{"formula": "La–K co-substituted SrHfO3 perovskite, 1 La + 1 K on Sr sites in a 8-f.u. cell", "case": "lowest-energy ordering sampled, stress-free Pm structure, pseudocubic axes labeled so that a ≤ b ≤ c", "xc": "PBEsol", "remark": "not checked against measurements", "lattice constant a [angstrom]": 4.068, "unit-cell dimension b [angstrom]": 4.070, "c lattice parameter [angstrom]": 4.080, "volume per f.u. [Å3]": 67.55, "avg. ∠M–X–M (X = anion linking MX₆ octahedra) [deg]": 156.9, "largest departure of a unit-cell angle from 90° [deg]": 0.4}
{"formula": "Ga/La co-doped rocksalt AlN with 4.17% Ga and 4.17% La on the cation sites", "case": "0 GPa, Al44Ga2La2N48 quasirandom supercell, single configuration", "xc": "LDA", "remark": "not checked against measurements", "a [angstrom]": 4.098}
{"formula": "ZB Al0.67Sc0.33N:Ti,C (8.33% of cations replaced by Ti, 8.33% of anions by C)", "case": "0 GPa, Al28Sc16Ti4C4N44 quasirandom supercell, single configuration", "xc": "LDA", "remark": "not checked against measurements", "a [angstrom]": 4.525}
{"formula": "layered hexagonal AlN alloyed with Mg and Hf (8.33% and 8.33% of the cation sublattice, respectively), flat layers imposed", "case": "in-plane lattice fixed to that of wurtzite (0001) at 0% biaxial strain, one Al40Mg4Hf4N48 special quasirandom structure", "xc": "PBEsol", "remark": "not checked against measurements", "a [angstrom]": 3.180, "c-axis lattice constant [angstrom]": 4.464}
{"formula": "Be/Ge co-doped rocksalt AlN with 12.5% Be and 12.5% Ge on the cation sites", "case": "0 GPa, Al36Be6Ge6N48 quasirandom supercell, single configuration", "xc": "PBEsol", "remark": "not checked against measurements", "a [angstrom]": 4.045}
{"formula": "layered hexagonal AlN alloyed with Zn and Ge (16.7% and 16.7% of the cation sublattice, respectively), flat layers imposed", "case": "0 GPa, Al32Zn8Ge8N48 quasirandom supercell, single configuration", "xc": "PBEsol", "remark": "not checked against measurements", "a [angstrom]": 3.312, "c-axis lattice constant [angstrom]": 4.314}
{"formula": "TiO2:Y (rutile, 2 Y_Ti + 1 V_O in 8 f.u.)", "case": "most energetically favorable configuration examined, (101) film epitaxially constrained to the RuO2 lattice, symmetry P1, ideal rutile parent-cell axes", "xc": "PBEsol", "remark": "not checked against measurements; the rutile cell is partly reconstructed; the film keeps a shear from its dopants' order", "lattice constant a [angstrom]": 4.644, "unit-cell dimension b [angstrom]": 4.475, "c lattice parameter [angstrom]": 3.213}
{"formula": "zincblende ZnO with 4.17% Hf and 4.17% charge-compensating vacancies on the cation sublattice", "case": "0 GPa, Zn44Hf2O48 quasirandom supercell, single configuration", "xc": "r2SCAN+rVV10", "remark": "not checked against measurements", "a [angstrom]": 4.533}
{"formula": "hexagonal titanium aluminum carbide (Ti2AlC)", "sg": "P63/mmc", "case": "MAX phase", "xc": "PBEsol", "lattice constant a [angstrom]": 3.038, "c lattice constant [angstrom]": 13.639}
{"formula": "anatase cell of 16 TiO2 units with 1 Ga and 1 Sb occupying Ti positions", "case": "lowest-energy configuration found, zero stress, space group Pm, axes of the ideal anatase cell with a ≤ b", "xc": "r2SCAN+rVV10", "remark": "not checked against measurements", "lattice constant a [angstrom]": 3.779, "unit-cell dimension b [angstrom]": 3.789, "c lattice parameter [angstrom]": 9.574, "volume per f.u. [Å3]": 34.27}
{"formula": "(001)-oriented BaTiO3/BaZrO3 perovskite superlattice", "case": "period of 3 and 1 cation planes, no applied stress, Pmc21, pseudocubic lattice vectors with a ≤ b", "xc": "PBEsol", "remark": "not checked against measurements", "lattice constant a [angstrom]": 4.081, "unit-cell dimension b [angstrom]": 4.081, "c lattice parameter [angstrom]": 3.989, "volume per f.u. [Å3]": 66.44, "avg. ∠M–X–M (X = anion linking MX₆ octahedra) [deg]": 170.4, "largest departure of a unit-cell angle from 90° [deg]": 0.3}
{"formula": "perovskite (CaTiO3)_8 containing 1 substitutional Pb at Ca positions", "case": "stress-free, space group Pm, pseudocubic axes a ≤ b ≤ c", "xc": "r2SCAN+rVV10", "remark": "not checked against measurements", "lattice constant a [angstrom]": 3.820, "unit-cell dimension b [angstrom]": 3.828, "c lattice parameter [angstrom]": 3.836, "volume per f.u. [Å3]": 56.08}
{"formula": "Be-doped layered hexagonal ZnO (25% of cation sites, layers held flat)", "case": "in-plane lattice fixed to that of wurtzite (0001) at +2% biaxial strain, one Zn36Be12O48 special quasirandom structure", "xc": "r2SCAN+rVV10", "remark": "not checked against measurements", "a [angstrom]": 3.150, "c-axis lattice constant [angstrom]": 4.790}
{"formula": "layered hexagonal Al0.75Sc0.25N alloyed with Zn and Hf (8.33% and 8.33% of the cation sublattice, respectively), flat layers imposed", "case": "0 GPa, Al28Sc12Hf4Zn4N48 quasirandom supercell, single configuration", "xc": "LDA", "remark": "not checked against measurements", "a [angstrom]": 3.421, "c-axis lattice constant [angstrom]": 4.290}
{"formula": "orthorhombic intermetallic CaCuSn", "sg": "Imm2", "case": "a < c < b", "xc": "r2SCAN", "lattice constant a [angstrom]": 4.575, "unit cell dimension b [angstrom]": 22.115, "c lattice constant [angstrom]": 7.877}
{"formula": "wurtzite AlN with Ca on 25% of the cation sites and Sn on 25% of the cation sites", "case": "stress-free, one quasi-random Al24Ca12Sn12N48 cell", "xc": "LDA", "remark": "not checked against measurements", "a [angstrom]": 3.345, "c-axis lattice constant [angstrom]": 5.271}
{"formula": "polar orthorhombic (Pca21) HfO2 with Al on 6.25% of the cation sites, Gd on 6.25% of the cation sites and compensating vacancies on 3.12% of the O sites", "case": "stress-free, one quasi-random Hf28Al2Gd2O62 cell", "xc": "HSE06", "remark": "not checked against measurements; the polar phase is strongly distorted", "a [angstrom]": 5.224, "cell length b [angstrom]": 5.069, "c-axis lattice constant [angstrom]": 5.073}
{"formula": "zinc blende AlN with Mg on 12.5% of the cation sites and W on 4.17% of the cation sites", "case": "stress-free, one quasi-random Al40Mg6W2N48 cell", "xc": "LDA", "remark": "not checked against measurements", "a [angstrom]": 4.400}
{"formula": "Be/Ti co-doped rocksalt AlN with 16.7% Be and 16.7% Ti on the cation sites", "case": "0 GPa, Al32Be8Ti8N48 quasirandom supercell, single configuration", "xc": "r2SCAN", "remark": "not checked against measurements", "a [angstrom]": 4.066}
{"formula": "perovskite BaTiO3 with 1 Na for Ba and 1 F for O in 8 formula units", "case": "lowest arrangement found, stress-free, space group P1, pseudocubic axes a ≤ b ≤ c", "xc": "r2SCAN+rVV10", "remark": "not checked against measurements; functionals give different space groups", "lattice constant a [angstrom]": 3.942, "unit-cell dimension b [angstrom]": 3.990, "c lattice parameter [angstrom]": 4.048, "volume per f.u. [Å3]": 63.67, "avg. ∠M–X–M (X = anion linking MX₆ octahedra) [deg]": 172.2, "largest departure of a unit-cell angle from 90° [deg]": 0.2}
{"formula": "perovskite SrHfO3 with 1 La_Sr and 1 Na_Sr substitutions in 8 formula units", "case": "lowest-energy ordering sampled, stress-free Pm structure, pseudocubic axes labeled so that a ≤ b ≤ c", "xc": "r2SCAN+rVV10", "remark": "not checked against measurements", "lattice constant a [angstrom]": 4.064, "unit-cell dimension b [angstrom]": 4.066, "c lattice parameter [angstrom]": 4.066, "volume per f.u. [Å3]": 67.19, "avg. ∠M–X–M (X = anion linking MX₆ octahedra) [deg]": 156.0, "largest departure of a unit-cell angle from 90° [deg]": 0.4}
{"formula": "titanium-doped Hf0.75Zr0.25O2 in the polar Pca2_1 phase, Ti on 6.25% of cation sites", "case": "0 GPa, Hf23Zr7Ti2O64 quasirandom supercell, single configuration", "xc": "r2SCAN", "remark": "not checked against measurements", "a [angstrom]": 5.252, "cell length b [angstrom]": 5.020, "c-axis lattice constant [angstrom]": 5.055}
{"formula": "Be/Zr co-doped rocksalt AlN with 4.17% Be and 4.17% Zr on the cation sites", "case": "0 GPa, Al44Be2Zr2N48 quasirandom supercell, single configuration", "xc": "PBEsol", "remark": "not checked against measurements", "a [angstrom]": 4.075}
{"formula": "polar orthorhombic HfO2 (space group Pca2_1) with 6.25% of the cations replaced by Ba and 12.5% by Nb", "case": "0 GPa, Hf26Nb4Ba2O64 quasirandom supercell, single configuration", "xc": "HSE06", "remark": "not checked against measurements", "a [angstrom]": 5.296, "cell length b [angstrom]": 5.075, "c-axis lattice constant [angstrom]": 5.091}
{"formula": "rock salt Zn0.67Mg0.33O with Al on 8.33% of the cation sites and compensating vacancies on 4.17% of the cation sites", "case": "stress-free, one quasi-random Zn26Mg16Al4O48 cell", "xc": "r2SCAN+rVV10", "remark": "not checked against measurements", "a [angstrom]": 4.208}
{"formula": "wurtzite GaN co-doped with Li (8.33% of cation sites) and Zr (16.7% of cation sites)", "case": "0 GPa, Ga36Zr8Li4N48 quasirandom supercell, single configuration", "xc": "r2SCAN", "remark": "not checked against measurements", "a [angstrom]": 3.273, "c-axis lattice constant [angstrom]": 5.194}
{"formula": "TiO2:Mg (rutile, 1 Mg_Ti + 1 V_O in 8 f.u.)", "case": "lowest-energy configuration found, (110) film epitaxially strained to IrO2, space group P1, axes of the ideal rutile cell with a ≤ b", "xc": "LDA", "remark": "not checked against measurements; for one orientation of the dopants; the film keeps a shear from its dopants' order", "lattice constant a [angstrom]": 4.454, "unit-cell dimension b [angstrom]": 4.456, "c lattice parameter [angstrom]": 3.140}
{"formula": "anatase cell of 16 TiO2 units with 2 La and 1 W occupying Ti positions", "case": "most stable of the configurations tested, unstressed, P1 space group, axes in the ideal anatase setting with a ≤ b", "xc": "LDA", "remark": "not checked against measurements", "lattice constant a [angstrom]": 3.734, "unit-cell dimension b [angstrom]": 3.804, "c lattice parameter [angstrom]": 10.262, "volume per f.u. [Å3]": 36.43, "largest departure of a unit-cell angle from 90° [deg]": 0.9}
{"formula": "held-flat layered hexagonal Al0.75Sc0.25N with O on the anion sublattice (6.25% of sites) and compensating vacancies on the cation sublattice (2.08% of sites)", "case": "in-plane lattice fixed to that of wurtzite (0001) at +3% biaxial strain, one Al35Sc12N45O3 special quasirandom structure", "xc": "r2SCAN+rVV10", "remark": "not checked against measurements", "a [angstrom]": 3.318, "c-axis lattice constant [angstrom]": 4.328}
{"formula": "rock salt ZnO with Na on 4.17% of the cation sites and B on 4.17% of the cation sites", "case": "stress-free, one quasi-random Zn44Na2B2O48 cell", "xc": "PBEsol", "remark": "not checked against measurements", "a [angstrom]": 4.283}
{"formula": "layered hexagonal GaN alloyed with Zn and Ge (16.7% and 16.7% of the cation sublattice, respectively), flat layers imposed", "case": "0 GPa, Ga32Zn8Ge8N48 quasirandom supercell, single configuration", "xc": "r2SCAN+rVV10", "remark": "not checked against measurements", "a [angstrom]": 3.306, "c-axis lattice constant [angstrom]": 4.700}
{"formula": "rock salt AlN with Ga on 8.33% of the cation sites and La on 8.33% of the cation sites", "case": "stress-free, one quasi-random Al40Ga4La4N48 cell", "xc": "r2SCAN+rVV10", "remark": "not checked against measurements", "a [angstrom]": 4.210}